Computed values

Task: estimate the B3LYP-D4/C-PCM result for the second intermediate in the aqueous cleavage of the Si-N bond of Si(OSiH3)(NH2)2-NHSiH3 (a cluster model of silicon oxynitride) by water (3 further explicit waters, in pure water, associative path; at this point: adduct).
Answer: Si–N(leaving group) distance 1.989 Å

Q: What does LC-ωPBE-D3(BJ)/SMD//B3LYP-D4 give for the aqueous cleavage of the Sn-N bond of Sn(OH)3-NHSn(OH)3 (a cluster model of the oxidised surface of a nitride of Sn) by acid hydrolysis with H3O⁺ (3 further explicit waters, etchant at 1 mol/L, hydrolysis) (remark: this method missed its lab check; the change with temperature is unreliable; rough, as its top isn't a saddle; the metal has fewer neighbors than in many solids, so may react far more easily than its film; the metal may hold too few waters; ωB97M-V's barriers on metals are below measured ones; forms with a further bridge, which can be much lower, were left out)?
A: The log10 of the per-bond transition state theory rate in s⁻¹ at 80 °C in 1 M etchant is 4.8 and the log10 of the per-bond transition state theory rate in s⁻¹ at 160 °C in 1 M etchant is 6.4.

Q: What does ωB97M-V/SMD//B3LYP-D4 give for the intermediate in the aqueous cleavage of the Si-H bond of SiH3-H by HF2⁻ (3 further explicit waters, etchant at 1 mol/L, associative path; at this point: adduct)?
A: The bond order (Wiberg) of the Si–H linkage to the departing fragment is 0.77, the intrinsic atomic orbital (IAO) charge on the Si center is 0.70 e, the IAO atomic charge on the departing H atom is -0.29 e and the Wiberg bond index (WBI) for the new Si-F bond is 0.28.

Q: What does DFT-LDA give for wz-AlN:Zn,Si with 8.33% Zn and 8.33% Si as percentages of all cation sites ((0001) film at -2% biaxial strain, one quasi-random Al40Zn4Si4N48 cell, lowest unconstrained path found for polarization reversal in 48 formula units) (remark: not checked against measurements)?
A: The energy barrier for polarization reversal is 96.1 meV per formula unit.